Computed values

With PBEsol ΔSCF on r²SCAN geometries, we obtain for Sn on In's site next to interstitial O in bixbyite In2O3 in Ia-3 (charge +1, on the In site with 6 O at 2.13 to 2.23 Å, atom: Sn with 6 O at 2.02 to 2.15 Å, part of the defect) (remark: such values missed their lab check, which had only other elements) a core-level Sn 3d binding-energy shift (relative to Sn on In's site at charge +1) of -0.03 eV.
Calculations on the B_Si-Sn_Si complex in α-quartz silicon dioxide (charge -1, atom: Sn with 4 O at 1.89 to 1.95 Å, part of the defect) with PBEsol ΔSCF on r²SCAN geometries (remark: such values missed their lab check, which had only other elements) yield a core-level Sn 3d binding-energy shift (relative to Sn on Si's site at charge 0) of -1.17 eV.
Calculations on C on Ge's site next to Sn on Ge's site in diamond-cubic Ge in Fd-3m (at the measured lattice, charge 0, atom: Sn with 1 C at 2.27 Å and 3 Ge at 2.62 Å, part of the defect) with r²SCAN ΔSCF (remark: such values missed their lab check, which had only other elements; one k-point can split like atoms by about 0.3 eV) yield a core-level Sn 3d binding-energy shift (relative to Sn on Ge's site at charge 0) of 0.29 eV, an initial-state part of the Sn 3d shift (relative to Sn on Ge's site at charge 0) of 0.24 eV and a final-state (screening) part of the Sn 3d shift (relative to Sn on Ge's site at charge 0) of 0.05 eV.
Calculations on a Sn atom (bonded to 6 O at 1.98 to 2.12 Å; 1.3 Å into the rutile SnO2 from the interface) in a stack of amorphous SiO2 on rutile SnO2(101) with PBEsol ΔSCF on HSE06 geometries (remark: atoms' shifts narrowly missed their lab check; one small model of the interface) yield a core-level Sn 3d binding-energy shift (relative to the mean line inside the rutile SnO2) of 0.34 eV, an initial-state part of the Sn 3d shift (relative to the mean line inside the rutile SnO2) of 0.19 eV and a final-state (screening) part of the Sn 3d shift (relative to the mean line inside the rutile SnO2) of 0.15 eV.
With r²SCAN ΔSCF, we obtain for the Sn_Ge-F_i complex in zinc-blende SiGe (an ordered alloy, charge +1, atom: Sn with 1 F at 2.13 Å and 3 Si at 2.50 to 2.52 Å, part of the defect) (remark: such values missed their lab check, which had only other elements; the reference defect: metastable, as the same atoms form a lower defect; one k-point can split like atoms by about 0.3 eV) a core-level Sn 3d binding-energy shift (relative to Sn on Ge's site at charge 0) of 1.03 eV, an initial-state part of the Sn 3d shift (relative to Sn on Ge's site at charge 0) of 0.97 eV and a final-state (screening) part of the Sn 3d shift (relative to Sn on Ge's site at charge 0) of 0.06 eV.
Calculations on W_Sn in tetragonal rutile stannic oxide (charge +2, atom: Sn with 6 O at 2.03 to 2.18 Å, 3.2 Å from the defect) with r²SCAN ΔSCF (remark: such values missed their lab check, which had only other elements) yield a core-level Sn 3d binding-energy shift (relative to the perfect crystal) of 1.00 eV, an initial-state part of the Sn 3d shift (relative to the perfect crystal) of 1.07 eV and a final-state (screening) part of the Sn 3d shift (relative to the perfect crystal) of -0.07 eV.
With r²SCAN ΔSCF, we obtain for the Sn_In-Zn_Ga complex in monoclinic IGZO (InGaZnO4) in P2/m, no. 10 (Ga and Zn ordered in rows, charge 0, on the In site with 6 O at 2.17 to 2.23 Å, atom: Sn with 6 O at 2.08 to 2.13 Å, part of the defect) (remark: such values missed their lab check, which had only other elements) a core-level Sn 3d binding-energy shift (relative to Sn on Ga's site at charge +1) of -0.59 eV, an initial-state part of the Sn 3d shift (relative to Sn on Ga's site at charge +1) of -0.56 eV and a final-state (screening) part of the Sn 3d shift (relative to Sn on Ga's site at charge +1) of -0.03 eV.
Calculations on Sn on Hf's site next to Sn on Hf's site in monoclinic HfO2 in P21/c (charge 0, atom: Sn with 7 O at 2.04 to 2.43 Å, part of the defect) with PBEsol ΔSCF on r²SCAN geometries (remark: such values missed their lab check, which had only other elements) yield a core-level Sn 3d binding-energy shift (relative to Sn on Hf's site at charge 0) of 0.01 eV.
Calculations on the Sn_Si-V_Si complex in silicon (Si) (charge -2, atom: Sn with 6 Si at 2.81 Å, part of the defect) with PBEsol ΔSCF on r²SCAN geometries (remark: such values missed their lab check, which had only other elements; one k-point can split like atoms by about 0.3 eV) yield a core-level Sn 3d binding-energy shift (relative to Sn on Si's site at charge 0) of -0.47 eV.
Calculations on the Sn_Ga-F_i complex in gallium(III) nitride (GaN) (charge 0, atom: Sn with 1 F at 2.04 Å and 4 N at 2.06 to 2.10 Å, part of the defect) with PBEsol ΔSCF on r²SCAN geometries (remark: such values missed their lab check, which had only other elements) yield a core-level Sn 3d binding-energy shift (relative to Sn on Ga's site at charge +1) of -0.61 eV.
Calculations on Sn_Si in β-silicon nitride (charge -2, atom: Sn with 4 N at 2.12 to 2.58 Å, part of the defect) with r²SCAN ΔSCF (remark: such values missed their lab check, which had only other elements) yield a core-level Sn 3d binding-energy shift (relative to Sn on Si's site at charge 0) of -2.48 eV, an initial-state part of the Sn 3d shift (relative to Sn on Si's site at charge 0) of -2.31 eV and a final-state (screening) part of the Sn 3d shift (relative to Sn on Si's site at charge 0) of -0.17 eV.
With PBEsol ΔSCF on r²SCAN geometries, we obtain for the Mg_Zn-Sn_Zn complex in zinc(II) oxide (ZnO) (charge +2, atom: Sn with 4 O at 1.97 to 1.99 Å, part of the defect) (remark: such values missed their lab check, which had only other elements) a core-level Sn 3d binding-energy shift (relative to Sn on Zn's site at charge +2) of 0.00 eV.
Calculations on F_O in romarchite (stannous oxide) (charge +1, atom: Sn with 3 O at 2.14 to 2.23 Å and 1 F at 2.37 Å, 2.4 Å from the defect) with HSE06 ΔSCF on r²SCAN geometries (remark: such values missed their lab check, which had only other elements) yield a core-level Sn 3d binding-energy shift (relative to the perfect crystal) of 0.40 eV.
With HSE06 ΔSCF on r²SCAN geometries, we obtain for the Sn_Ga-V_O complex in beta-gallium(III) oxide in C2/m, no. 12 (charge +1, on the O site with 3 Ga at 1.84 to 1.94 Å and the Ga site with 4 O at 1.84 to 1.87 Å, atom: Sn with 3 O at 2.05 to 2.08 Å, part of the defect) (remark: such values missed their lab check, which had only other elements) a core-level Sn 3d binding-energy shift (relative to Sn on Ga's site at charge +1) of -0.69 eV.
Calculations on the Sn_C-V_C complex in diamond (carbon) (charge -2, atom: Sn with 14 C at 2.08 to 2.70 Å, part of the defect) with HSE06 ΔSCF on r²SCAN geometries (remark: such values missed their lab check, which had only other elements) yield a core-level Sn 3d binding-energy shift (relative to Sn on C's site at charge 0) of -2.64 eV.
Calculations on Sn_Al in aluminum nitride (AlN) (charge -1, atom: Sn with 4 N at 2.16 to 2.68 Å, part of the defect) with r²SCAN ΔSCF (remark: such values missed their lab check, which had only other elements) yield a core-level Sn 3d binding-energy shift (relative to Sn on Al's site at charge +1) of -2.42 eV, an initial-state part of the Sn 3d shift (relative to Sn on Al's site at charge +1) of -2.16 eV and a final-state (screening) part of the Sn 3d shift (relative to Sn on Al's site at charge +1) of -0.26 eV.